Relaxed structures from a DFT study of these cases:
- C on O's site with added H near the interface of amorphous Al2O3 on bixbyite In2O3(001)
- C on O's site near the interface of amorphous Al2O3 on bixbyite In2O3(001)

They can include metastable forms and reference structures, such as a clean host or a free molecule. Learned potentials proposed many of the starting structures, and made any amorphous part.

A periodic cell (Al44CIn48O137, charge +4), relaxed in r2SCAN:
230
Lattice="10.1571 0 0 0 10.1571 0 0 0 26.5713" pbc="T T T"
O 6.501 4.045 0.128
O 1.997 4.575 0.282
O 3.891 9.513 0.337
In 0.075 5.057 0.909
In 2.701 7.803 0.859
In 7.903 2.73 1.045
In 7.568 7.793 1.042
In 0.215 9.846 0.974
In 5.314 0.624 1.186
In 2.726 2.818 1.195
In 5.311 5.443 1.179
O 9.33 1.259 2.039
O 1.168 6.435 2.118
O 6.311 9.143 2.083
O 4.217 4.088 2.31
O 3.989 6.829 2.294
O 8.816 4.174 2.418
O 9.051 8.678 2.417
O 1.712 9.175 2.36
O 3.702 1.363 2.544
O 6.78 6.371 2.454
O 6.531 1.782 2.605
O 1.5 3.582 2.759
In 7.832 0.145 3.224
In 2.64 5.289 3.224
In 9.987 2.69 3.548
In 0.461 7.79 3.547
In 5.515 7.817 3.544
In 4.948 2.677 3.732
In 2.658 0.149 3.882
In 7.858 5.292 3.915
O 6.491 3.761 4.736
O 4.019 8.756 4.715
O 8.745 1.291 4.798
O 1.294 1.659 4.773
O 9.129 6.843 4.775
O 6.794 9.261 4.816
O 1.765 6.327 4.868
O 3.695 4.133 5.099
O 6.36 6.553 5.134
O 1.237 9.107 5.148
O 9.27 4.051 5.227
O 4.069 1.369 5.301
In 5.332 5.045 6.048
In 0.096 0.467 6.109
In 2.548 2.682 6.057
In 7.81 2.721 6.071
In 2.675 7.809 6.087
In 7.763 7.846 6.121
In 5.228 9.98 6.136
In 0.15 5.625 6.155
O 6.387 1.4 7.09
O 4.135 6.353 7.206
O 9.163 9.156 7.159
O 1.365 4.104 7.329
O 1.713 1.304 7.545
O 6.771 4.242 7.457
O 8.721 6.4 7.529
O 3.611 9.149 7.514
O 9.062 1.759 7.6
O 1.274 6.945 7.566
O 6.383 8.775 7.589
In 7.729 0.154 8.367
In 2.589 5.537 8.358
In 5.9 2.764 8.644
In 0.439 2.625 8.699
In 9.866 7.832 8.748
In 4.865 7.839 8.756
In 2.511 0.015 9.016
In 7.772 5.343 9.072
C 3.812 2.877 9.27
O 2.858 3.67 9.512
O 6.731 1.287 9.92
O 9.334 3.762 9.913
O 6.339 6.829 9.858
O 1.253 8.731 9.908
O 8.658 9.237 9.936
O 3.834 1.794 9.976
O 3.524 6.457 9.962
O 1.216 1.386 10.334
O 6.506 4.089 10.279
O 9.129 6.493 10.339
O 4.028 9.279 10.286
In 7.801 2.689 11.313
In 5.223 5.566 11.312
In 7.662 7.808 11.335
In 0.054 9.985 11.345
In 5.215 0.489 11.407
In 2.666 7.884 11.366
In 10.05 5.022 11.528
In 2.503 2.487 11.691
O 4.045 3.979 12.114
O 1.194 6.463 12.346
O 6.248 9.105 12.278
O 9.148 1.377 12.381
O 6.382 1.816 12.615
O 6.764 6.334 12.616
O 1.202 3.721 12.683
O 8.613 4.094 12.71
O 4.015 6.864 12.659
O 9.057 8.764 12.662
O 1.652 9.238 12.662
O 3.648 1.217 12.875
In 2.705 5.303 13.399
In 7.632 0.117 13.512
In 4.926 2.725 13.938
In 0.362 7.747 13.874
In 9.903 2.715 14.021
In 5.472 7.702 14.014
In 7.784 5.312 14.248
In 2.526 0.019 14.385
O 3.675 4.145 14.773
O 8.865 6.984 14.876
O 6.955 8.916 14.914
O 4.139 9.004 15.023
O 1.042 1.431 15.068
O 6.667 3.545 15.127
O 8.655 1.138 15.205
O 5.811 1.177 15.168
O 2.135 6.314 15.23
O 5.99 6.067 15.268
O 9.296 4.192 15.352
O 1.059 8.941 15.441
Al 7.216 1.98 15.832
Al 8.001 8.079 16.005
Al 4.773 0.106 16.111
Al 10.121 0.18 16.138
O 3.329 1.151 16.221
Al 3.033 4.884 16.296
O 1.552 3.864 16.402
Al 6.032 4.716 16.36
Al 1.684 7.241 16.734
Al 1.915 2.103 16.758
Al 0.013 4.757 16.771
O 9.122 9.075 16.953
O 4.587 4.048 17.094
O 0.096 6.494 17.189
O 7.485 4.845 17.42
O 7.051 7.553 17.361
O 0.632 1.085 17.542
O 7.274 2.054 17.567
O 2.845 6.082 17.641
O 5.587 9.878 17.582
O 1.465 8.494 18.014
O 9.764 3.921 18.355
Al 7.603 6.296 18.439
Al 9.868 8.146 18.401
O 2.442 2.792 18.462
Al 8.009 3.418 18.483
Al 4.164 3.199 18.587
Al 5.86 8.278 18.597
Al 6.493 0.804 18.736
O 4.137 7.986 18.958
Al 0.761 0.718 19.3
O 4.994 1.799 19.363
Al 1.104 3.592 19.399
Al 3.392 6.233 19.406
O 6.209 6.593 19.413
Al 2.601 8.72 19.354
O 8.915 6.952 19.462
O 6.822 9.403 19.605
O 9.75 9.545 19.62
O 6.917 3.926 19.733
O 4.294 4.576 19.654
O 2.462 0.274 19.754
O 7.717 1.472 20.005
O 0.313 2.198 20.201
O 1.904 4.854 20.324
O 2.103 7.315 20.281
Al 5.945 5.324 20.617
Al 8.24 9.85 20.663
Al 3.939 1.022 20.771
Al 6.505 2.58 20.927
O 4.293 6.275 21.214
Al 8.578 6.795 21.271
Al 3.691 4.259 21.436
O 3.112 2.49 21.512
Al 9.302 2.288 21.609
Al 1.666 6.183 21.641
O 5.552 1.232 21.72
O 7.315 5.692 21.75
O 5.455 3.954 21.799
O 7.911 8.387 21.792
O 3.749 9.508 21.764
O 9.171 0.554 22.019
O 10.063 6.125 22.015
O 7.784 2.967 22.101
Al 4 7.737 22.184
O 0.185 3.397 22.557
Al 1.871 2.866 22.841
O 2.548 4.687 22.772
O 2.408 7.367 22.85
O 1.506 0.987 22.943
Al 6.947 4.252 23.072
Al 2.946 0.007 23.193
Al 6.946 8.319 23.317
Al 0.024 0.084 23.379
Al 9.961 4.969 23.41
Al 5.737 1.202 23.463
O 5.226 7.757 23.485
O 0.128 8.577 23.928
O 6.904 10.039 23.964
O 4.117 0.942 24.119
O 6.185 2.74 24.158
O 8.434 4.682 24.17
O 6.111 5.391 24.168
O 7.949 7.393 24.41
Al 1.762 7.725 24.508
O 1.734 3.142 24.635
O 0.854 5.88 24.59
O 2.498 9.372 24.657
O 9.521 1.061 24.775
Al 4.847 6.415 24.86
Al 2.364 4.88 25.12
Al 7.492 5.818 25.219
Al 7.939 0.377 25.333
Al 9.455 7.787 25.343
O 4.147 4.642 25.408
O 3.147 6.85 25.425
Al 0.5 2.254 25.545
Al 5.301 3.308 25.552
Al 3.241 0.499 25.724
O 6.032 6.783 26.269
O 0.873 8.083 26.316
O 8.619 9.165 26.267
O 4.246 2.048 26.431
O 1.614 1.188 26.537
O 6.981 1.19 26.506
O 9.635 3.251 26.526
O 8.788 6.366 26.505

A periodic cell (Al44CIn48O137), relaxed in r2SCAN:
230
Lattice="10.1571 0 0 0 10.1571 0 0 0 26.5713" pbc="T T T"
O 6.49 4.022 0.128
O 1.98 4.515 0.251
O 3.894 9.474 0.337
In 2.692 7.767 0.938
In 7.895 2.696 1.103
In 0.105 4.971 1.052
In 7.614 7.76 1.118
In 0.229 9.831 1.051
In 5.302 0.583 1.237
In 2.723 2.794 1.232
In 5.354 5.428 1.25
O 9.336 1.245 2.075
O 1.221 6.434 2.132
O 6.325 9.104 2.109
O 4.211 4.04 2.263
O 4.022 6.793 2.322
O 8.773 4.141 2.444
O 1.736 9.167 2.398
O 3.671 1.338 2.531
O 6.81 6.344 2.495
O 9.089 8.657 2.45
O 6.519 1.743 2.614
O 1.403 3.637 2.686
In 7.843 0.123 3.303
In 2.676 5.245 3.332
In 0.499 7.759 3.638
In 5.534 7.779 3.637
In 10.006 2.672 3.67
In 4.927 2.66 3.775
In 2.678 0.143 3.985
In 7.832 5.236 4.01
O 8.77 1.264 4.841
O 1.372 1.701 4.84
O 6.471 3.692 4.782
O 9.127 6.815 4.794
O 4.011 8.692 4.754
O 6.804 9.199 4.833
O 1.736 6.338 4.882
O 3.705 4.145 4.98
O 4.109 1.295 5.241
O 9.206 4.033 5.209
O 6.363 6.469 5.182
O 1.26 9.097 5.196
In 0.144 0.478 6.21
In 7.799 2.694 6.192
In 5.307 4.963 6.169
In 0.144 5.576 6.226
In 2.68 7.749 6.213
In 7.772 7.794 6.193
In 5.235 9.956 6.201
In 2.668 2.653 6.281
O 6.393 1.338 7.135
O 1.13 4.022 7.216
O 4.133 6.382 7.189
O 9.188 9.109 7.173
O 6.815 4.177 7.497
O 3.635 9.178 7.539
O 1.627 1.207 7.599
O 9.083 1.725 7.634
O 8.728 6.377 7.553
O 6.403 8.735 7.611
O 1.351 6.812 7.659
C 3.866 3.473 7.963
In 7.751 0.154 8.39
In 2.629 5.231 8.5
In 0.446 2.699 8.774
In 5.681 2.701 8.77
In 4.848 7.795 8.754
In 9.948 7.785 8.768
In 2.636 0.157 9.099
In 7.764 5.272 9.095
O 6.395 6.839 9.839
O 6.765 1.275 9.944
O 3.918 1.785 9.863
O 9.07 3.667 9.874
O 1.305 8.761 9.906
O 8.702 9.22 9.935
O 1.619 4.147 10.048
O 3.603 6.442 9.978
O 6.398 4.089 10.322
O 9.171 6.454 10.341
O 4.068 9.196 10.316
O 1.205 1.372 10.368
In 5.158 0.559 11.324
In 7.773 2.726 11.302
In 0.093 4.898 11.335
In 5.224 5.612 11.27
In 2.665 7.847 11.321
In 7.699 7.81 11.285
In 0.089 10.008 11.315
In 2.627 2.701 11.35
O 4.112 4.045 12.159
O 6.254 9.155 12.234
O 9.147 1.382 12.395
O 1.208 6.447 12.357
O 6.388 1.83 12.628
O 6.778 6.379 12.611
O 8.731 4.129 12.665
O 4.009 6.885 12.692
O 9.067 8.781 12.651
O 1.657 9.21 12.673
O 3.605 1.314 12.827
O 1.336 3.658 12.793
In 7.64 0.144 13.442
In 2.711 5.282 13.384
In 0.377 7.756 13.809
In 9.971 2.737 13.944
In 4.901 2.753 13.857
In 5.497 7.752 13.934
In 7.85 5.329 14.163
In 2.552 0.075 14.288
O 3.806 4.259 14.812
O 8.901 6.997 14.885
O 6.959 8.969 14.896
O 4.144 9.048 15.003
O 1.054 1.417 15.092
O 6.701 3.581 15.088
O 8.669 1.135 15.211
O 5.795 1.245 15.195
O 6.086 6.157 15.265
O 2.129 6.296 15.251
O 9.321 4.177 15.356
O 1.097 8.91 15.454
Al 7.239 2.013 15.789
Al 7.987 8.09 15.96
Al 4.775 0.14 16.089
Al 10.129 0.183 16.103
O 3.342 1.175 16.265
Al 6.02 4.748 16.265
Al 3.049 4.94 16.285
O 1.594 3.879 16.423
Al 1.911 2.098 16.731
Al 0.05 4.787 16.731
Al 1.674 7.322 16.665
O 9.128 9.074 16.935
O 4.623 4.095 17.121
O 0.115 6.519 17.207
O 7.458 4.88 17.396
O 7.059 7.607 17.366
O 0.626 1.087 17.539
O 7.294 2.067 17.555
O 2.859 6.134 17.639
O 5.576 9.898 17.583
O 1.465 8.517 18.027
O 9.763 3.946 18.327
Al 7.999 3.475 18.414
Al 7.588 6.322 18.406
Al 9.867 8.135 18.363
O 2.448 2.779 18.473
Al 4.168 3.201 18.56
Al 5.854 8.3 18.579
Al 6.513 0.814 18.714
O 4.144 8.007 18.985
Al 0.759 0.706 19.275
O 5.013 1.815 19.378
Al 1.095 3.59 19.361
Al 3.384 6.236 19.391
O 6.202 6.593 19.401
Al 2.597 8.72 19.358
O 8.9 6.952 19.453
O 6.817 9.408 19.603
O 9.745 9.534 19.615
O 6.932 3.911 19.721
O 4.287 4.568 19.657
O 2.46 0.272 19.769
O 7.722 1.447 20.032
O 0.306 2.192 20.173
O 1.883 4.862 20.284
O 2.109 7.317 20.294
Al 5.947 5.313 20.597
Al 8.239 9.835 20.658
Al 3.941 1.016 20.77
Al 6.497 2.567 20.912
O 4.297 6.269 21.214
Al 8.574 6.784 21.256
Al 3.691 4.246 21.419
O 3.111 2.479 21.511
Al 9.275 2.27 21.566
Al 1.668 6.167 21.638
O 5.548 1.223 21.73
O 7.314 5.678 21.734
O 5.453 3.945 21.787
O 7.906 8.372 21.796
O 3.75 9.498 21.769
O 9.175 0.539 22.016
O 10.059 6.118 22.004
O 7.769 2.951 22.1
Al 4.001 7.724 22.194
O 0.162 3.388 22.51
O 2.517 4.678 22.717
Al 1.843 2.855 22.815
O 1.504 0.971 22.934
O 2.409 7.355 22.858
Al 6.945 4.239 23.079
Al 2.948 0 23.198
Al 6.954 8.298 23.338
Al 0.018 0.077 23.391
Al 9.964 4.955 23.402
Al 5.746 1.19 23.474
O 5.231 7.745 23.488
O 0.126 8.572 23.944
O 6.916 10.025 23.975
O 4.124 0.924 24.119
O 6.18 2.734 24.16
O 8.439 4.671 24.165
O 6.133 5.396 24.162
O 7.962 7.379 24.428
Al 1.771 7.708 24.536
O 1.687 3.138 24.597
O 0.866 5.871 24.56
O 2.509 9.356 24.653
O 9.512 1.056 24.774
Al 4.846 6.365 24.886
Al 2.348 4.862 25.128
O 4.13 4.592 25.311
Al 7.502 5.801 25.252
Al 7.944 0.358 25.366
O 3.151 6.817 25.439
Al 9.465 7.773 25.382
Al 0.492 2.248 25.567
Al 5.287 3.274 25.571
Al 3.246 0.476 25.745
O 6.038 6.736 26.282
O 0.894 8.072 26.316
O 8.629 9.151 26.294
O 4.239 2.015 26.427
O 1.613 1.169 26.524
O 6.963 1.178 26.509
O 9.611 3.23 26.539
O 8.809 6.342 26.528

A periodic cell (Al44CIn48O137, charge +1, net moment 1 μB), relaxed in r2SCAN:
230
Lattice="10.1571 0 0 0 10.1571 0 0 0 26.5713" pbc="T T T"
O 6.493 4.011 0.134
O 1.987 4.516 0.258
O 3.895 9.468 0.336
In 2.697 7.757 0.927
In 0.105 4.969 1.038
In 0.232 9.822 1.04
In 7.9 2.69 1.1
In 7.611 7.751 1.105
In 5.304 0.578 1.226
In 2.725 2.784 1.22
In 5.352 5.418 1.242
O 9.342 1.234 2.079
O 1.219 6.419 2.135
O 6.325 9.098 2.105
O 4.212 4.035 2.272
O 4.019 6.782 2.322
O 9.085 8.645 2.449
O 1.734 9.152 2.396
O 3.672 1.327 2.529
O 8.786 4.128 2.454
O 6.811 6.336 2.493
O 6.522 1.736 2.616
O 1.414 3.617 2.685
In 7.843 0.113 3.281
In 2.672 5.225 3.322
In 0.496 7.745 3.625
In 5.528 7.775 3.615
In 10.02 2.66 3.66
In 4.926 2.646 3.761
In 2.67 0.126 3.969
In 7.845 5.237 4
O 8.756 1.261 4.835
O 1.374 1.678 4.844
O 6.468 3.701 4.773
O 9.138 6.799 4.803
O 4.008 8.67 4.76
O 6.808 9.2 4.831
O 1.744 6.313 4.883
O 3.686 4.097 5.008
O 4.12 1.27 5.23
O 9.221 4.024 5.231
O 6.36 6.481 5.174
O 1.248 9.072 5.195
In 5.27 4.984 6.111
In 0.106 0.454 6.173
In 7.79 2.693 6.155
In 0.173 5.558 6.229
In 2.668 7.724 6.207
In 7.775 7.787 6.175
In 5.233 9.934 6.175
In 2.707 2.588 6.302
O 6.358 1.36 7.135
O 1.222 4.013 7.229
O 4.113 6.342 7.22
O 9.161 9.107 7.183
O 6.751 4.204 7.482
O 8.724 6.359 7.547
O 3.618 9.163 7.534
O 1.518 1.168 7.585
O 6.391 8.741 7.604
O 9.019 1.745 7.651
O 1.35 6.792 7.675
C 3.659 3.13 8.295
In 7.722 0.15 8.395
In 2.68 5.201 8.529
In 5.787 2.754 8.702
In 4.84 7.81 8.739
In 0.421 2.708 8.761
In 9.935 7.777 8.755
In 2.543 0.115 9.03
In 7.747 5.297 9.09
O 3.597 2.17 9.345
O 6.381 6.861 9.845
O 9.027 3.663 9.864
O 1.276 8.751 9.913
O 8.68 9.243 9.945
O 6.62 1.265 9.955
O 3.601 6.507 9.983
O 1.559 4.181 10.062
O 6.366 4.094 10.3
O 9.15 6.464 10.337
O 4.022 9.358 10.299
O 1.24 1.371 10.371
In 7.751 2.733 11.31
In 5.211 5.637 11.275
In 7.708 7.802 11.302
In 2.654 7.882 11.334
In 0.083 10.017 11.322
In 5.194 0.502 11.437
In 2.569 2.747 11.363
In 0.057 4.922 11.351
O 4.091 4.05 12.124
O 6.273 9.116 12.275
O 9.136 1.388 12.38
O 1.197 6.469 12.354
O 6.77 6.365 12.612
O 3.609 1.337 12.741
O 6.398 1.827 12.65
O 8.705 4.13 12.663
O 4.003 6.905 12.688
O 9.077 8.782 12.658
O 1.656 9.234 12.674
O 1.309 3.683 12.808
In 2.694 5.306 13.387
In 7.672 0.128 13.478
In 0.381 7.756 13.833
In 4.899 2.768 13.864
In 9.954 2.743 13.957
In 5.495 7.737 13.965
In 7.839 5.328 14.179
In 2.54 0.087 14.297
O 3.78 4.253 14.79
O 8.889 7.003 14.881
O 6.954 8.967 14.919
O 4.146 9.067 14.972
O 1.043 1.423 15.081
O 6.69 3.584 15.089
O 8.664 1.142 15.21
O 5.787 1.247 15.181
O 2.134 6.311 15.247
O 6.068 6.144 15.273
O 9.309 4.183 15.355
O 1.095 8.925 15.453
Al 7.228 2.015 15.792
Al 7.992 8.089 15.979
Al 4.775 0.14 16.084
Al 10.132 0.182 16.113
O 3.333 1.179 16.226
Al 6.028 4.746 16.291
Al 3.046 4.931 16.283
O 1.584 3.88 16.407
Al 1.91 2.106 16.733
Al 0.039 4.781 16.739
Al 1.677 7.304 16.687
O 9.13 9.076 16.941
O 4.613 4.085 17.108
O 0.108 6.515 17.2
O 7.466 4.872 17.404
O 7.059 7.594 17.371
O 0.632 1.087 17.538
O 7.283 2.067 17.551
O 2.851 6.121 17.639
O 5.57 9.893 17.576
O 1.465 8.511 18.028
O 9.764 3.937 18.328
Al 8.002 3.458 18.43
Al 7.594 6.315 18.42
Al 9.868 8.138 18.377
O 2.449 2.784 18.459
Al 4.17 3.202 18.564
Al 5.852 8.291 18.586
Al 6.505 0.811 18.714
O 4.14 7.995 18.977
Al 0.762 0.706 19.28
O 5.008 1.809 19.369
Al 1.099 3.59 19.366
Al 3.372 6.225 19.399
O 6.207 6.594 19.409
Al 2.6 8.717 19.364
O 8.908 6.95 19.457
O 6.815 9.407 19.6
O 9.745 9.537 19.615
O 6.929 3.914 19.723
O 4.291 4.567 19.655
O 2.463 0.272 19.764
O 7.721 1.452 20.017
O 0.31 2.192 20.176
O 1.891 4.867 20.277
O 2.105 7.317 20.296
Al 5.948 5.316 20.605
Al 8.237 9.837 20.658
Al 3.945 1.014 20.77
Al 6.503 2.568 20.915
O 4.296 6.264 21.215
Al 8.579 6.783 21.263
Al 3.698 4.244 21.425
O 3.114 2.478 21.508
Al 9.286 2.271 21.576
Al 1.671 6.167 21.643
O 5.553 1.221 21.725
O 7.318 5.678 21.739
O 5.457 3.943 21.79
O 7.907 8.373 21.794
O 3.753 9.494 21.765
O 9.176 0.539 22.014
O 10.063 6.114 22.007
O 7.776 2.951 22.098
Al 4.006 7.721 22.196
O 0.171 3.387 22.516
O 2.521 4.675 22.718
Al 1.851 2.852 22.82
O 1.506 0.969 22.933
O 2.414 7.352 22.859
Al 6.952 4.234 23.081
Al 2.949 10.151 23.195
Al 6.957 8.294 23.337
Al 0.02 0.072 23.388
Al 9.97 4.952 23.405
Al 5.748 1.185 23.471
O 5.235 7.739 23.49
O 0.129 8.567 23.942
O 6.917 10.021 23.974
O 4.125 0.92 24.115
O 6.186 2.726 24.159
O 8.445 4.665 24.167
O 6.136 5.387 24.166
O 7.965 7.374 24.427
Al 1.774 7.704 24.533
O 1.695 3.134 24.603
O 0.869 5.869 24.565
O 2.51 9.352 24.652
O 9.514 1.051 24.773
Al 4.851 6.364 24.885
Al 2.353 4.86 25.131
Al 7.508 5.796 25.248
O 4.136 4.59 25.323
Al 7.947 0.352 25.363
O 3.155 6.814 25.44
Al 9.469 7.767 25.377
Al 0.494 2.241 25.563
Al 5.293 3.27 25.568
Al 3.249 0.469 25.74
O 6.043 6.732 26.285
O 0.896 8.066 26.318
O 8.633 9.144 26.293
O 4.244 2.009 26.425
O 1.615 1.163 26.524
O 6.971 1.169 26.514
O 9.617 3.222 26.543
O 8.813 6.335 26.527

A periodic cell (Al44CIn48O137, charge +3, net moment 1 μB), relaxed in r2SCAN:
230
Lattice="10.1571 0 0 0 10.1571 0 0 0 26.5713" pbc="T T T"
O 1.594 1.074 -0.001
O 6.573 4.01 0.12
O 1.98 4.507 0.247
O 3.879 9.424 0.316
In 0.068 5.02 0.847
In 2.678 7.723 0.851
In 0.219 9.77 1.017
In 7.911 2.677 1.077
In 5.283 5.379 1.122
In 7.564 7.723 1.065
In 5.288 0.548 1.191
In 2.731 2.767 1.189
O 9.339 1.2 2.058
O 1.171 6.358 2.101
O 6.297 9.078 2.09
O 4.229 4.013 2.263
O 3.986 6.771 2.276
O 8.857 4.136 2.414
O 6.759 6.299 2.449
O 9.057 8.608 2.43
O 1.72 9.097 2.397
O 3.698 1.286 2.543
O 6.535 1.72 2.584
O 1.581 3.46 2.852
In 7.811 0.079 3.22
In 2.665 5.237 3.222
In 10.001 2.648 3.567
In 0.477 7.697 3.571
In 5.5 7.749 3.565
In 4.981 2.639 3.707
In 2.689 0.072 3.929
In 7.858 5.236 3.917
O 6.516 3.703 4.748
O 8.711 1.265 4.759
O 9.12 6.787 4.786
O 4.018 8.677 4.774
O 6.795 9.2 4.819
O 1.294 1.558 4.904
O 1.758 6.285 4.856
O 3.757 4.161 4.987
O 6.347 6.491 5.138
O 9.282 4.007 5.209
O 1.245 9.022 5.188
O 4.105 1.347 5.262
In 2.585 2.769 5.94
In 10.122 0.32 6.001
In 7.866 2.706 6.119
In 5.345 4.989 6.094
In 0.161 5.577 6.19
In 2.679 7.687 6.182
In 7.731 7.764 6.157
In 5.238 9.966 6.16
O 6.525 1.342 7.09
O 1.349 4.019 7.197
O 9.136 9.064 7.167
O 4.1 6.24 7.265
O 6.795 4.178 7.461
O 8.711 6.341 7.533
O 3.547 9.146 7.54
O 9.349 1.653 7.551
O 1.319 6.784 7.645
O 6.346 8.746 7.592
O 2.793 1.881 7.913
In 7.76 0.118 8.399
In 2.607 5.275 8.548
C 3.682 2.57 8.69
In 5.845 2.729 8.666
In 0.441 2.8 8.798
In 9.913 7.744 8.77
In 4.837 7.792 8.766
In 2.586 0.029 9.138
In 7.728 5.313 9.105
O 9.018 3.68 9.835
O 6.724 1.259 9.917
O 3.787 1.933 9.911
O 6.375 6.854 9.856
O 1.282 8.707 9.901
O 8.698 9.199 9.925
O 3.593 6.456 9.992
O 1.587 4.172 10.05
O 1.178 1.335 10.214
O 6.348 4.09 10.27
O 9.145 6.452 10.343
O 4.065 9.253 10.323
In 7.752 2.743 11.313
In 5.215 5.614 11.32
In 7.688 7.805 11.333
In 0.058 10.007 11.322
In 5.18 0.54 11.402
In 0.047 4.941 11.389
In 2.656 7.856 11.381
In 2.516 2.712 11.482
O 4.053 4.063 12.161
O 6.263 9.148 12.253
O 9.145 1.403 12.358
O 1.196 6.476 12.367
O 6.369 1.853 12.609
O 6.766 6.366 12.624
O 1.65 9.265 12.642
O 8.686 4.142 12.668
O 4.008 6.902 12.703
O 9.066 8.784 12.656
O 3.585 1.332 12.784
O 1.261 3.705 12.817
In 2.688 5.323 13.436
In 7.647 0.154 13.467
In 4.892 2.79 13.874
In 0.375 7.771 13.859
In 9.915 2.756 14
In 5.473 7.757 13.994
In 7.834 5.343 14.215
In 2.507 0.115 14.317
O 3.79 4.28 14.823
O 8.89 7.015 14.9
O 6.95 8.977 14.893
O 4.124 9.101 14.984
O 5.783 1.269 15.143
O 1.033 1.479 15.107
O 6.684 3.6 15.083
O 8.647 1.17 15.187
O 6.052 6.152 15.281
O 2.111 6.35 15.253
O 9.319 4.216 15.387
O 1.069 8.99 15.423
Al 7.214 2.033 15.796
Al 7.985 8.118 15.968
Al 4.747 0.203 16.067
Al 10.122 0.219 16.127
O 3.316 1.23 16.256
Al 6.011 4.745 16.3
Al 3.075 4.963 16.322
O 1.6 3.936 16.452
Al 1.716 7.321 16.721
Al 1.891 2.155 16.783
Al 0.043 4.805 16.794
O 9.11 9.104 16.932
O 4.611 4.092 17.151
O 0.152 6.539 17.25
O 7.033 7.626 17.348
O 7.471 4.885 17.39
O 7.295 2.109 17.544
O 5.623 9.982 17.509
O 0.597 1.131 17.559
O 3.006 6.231 17.613
O 1.433 8.58 17.985
O 9.776 3.981 18.4
Al 7.47 6.319 18.405
Al 9.832 8.15 18.355
O 2.406 2.834 18.524
Al 8.01 3.486 18.453
Al 5.857 8.422 18.482
Al 4.134 3.233 18.616
Al 6.503 0.871 18.704
O 4.168 8.213 18.934
O 5.947 6.514 19.24
Al 0.718 0.731 19.303
Al 3.771 6.418 19.318
Al 2.57 8.774 19.304
O 4.98 1.822 19.37
O 8.777 6.977 19.434
Al 1.087 3.603 19.499
O 6.815 9.434 19.561
O 9.725 9.532 19.627
O 6.883 3.938 19.705
O 4.192 4.593 19.715
O 2.416 0.297 19.778
O 7.69 1.477 20
O 2.172 7.268 20.116
O 0.268 2.194 20.231
Al 5.891 5.295 20.605
O 1.814 4.729 20.66
Al 8.204 9.882 20.65
Al 3.927 1.018 20.769
Al 6.498 2.578 20.914
O 4.365 6.351 21.199
Al 8.495 6.835 21.243
Al 1.535 6.327 21.446
O 3.092 2.439 21.536
Al 3.624 4.233 21.514
O 5.551 1.216 21.72
Al 9.328 2.3 21.672
O 7.245 5.73 21.696
O 5.439 3.935 21.785
O 7.844 8.419 21.783
O 3.726 9.484 21.761
O 9.137 0.557 22.035
O 9.99 6.176 21.967
O 7.793 3.001 22.075
Al 3.989 7.73 22.208
O 0.233 3.391 22.627
O 2.353 7.29 22.755
O 1.472 0.936 22.95
Al 1.922 2.802 22.942
Al 6.901 4.24 23.058
O 2.836 4.459 23.117
Al 2.921 10.138 23.182
Al 6.908 8.32 23.326
Al 10.149 0.042 23.381
Al 9.943 4.981 23.374
Al 5.706 1.185 23.465
O 5.192 7.763 23.522
O 0.111 8.529 23.913
O 6.874 10.028 23.979
O 4.085 0.907 24.116
O 8.404 4.699 24.117
O 6.072 5.381 24.147
O 6.16 2.725 24.15
O 7.926 7.386 24.395
O 0.874 5.816 24.537
Al 1.741 7.629 24.464
O 2.501 9.281 24.616
O 1.75 2.982 24.728
O 9.495 0.998 24.786
Al 4.846 6.406 24.878
Al 2.438 4.756 25.042
Al 7.468 5.801 25.202
Al 9.43 7.772 25.343
Al 7.913 0.335 25.354
O 3.138 6.779 25.363
Al 0.481 2.155 25.592
Al 5.34 3.236 25.609
O 4.223 4.617 25.625
Al 3.218 0.418 25.72
O 6.049 6.765 26.261
O 0.861 8.023 26.302
O 8.598 9.126 26.289
O 4.245 1.967 26.433
O 6.949 1.165 26.505
O 9.616 3.185 26.527
O 8.784 6.332 26.473
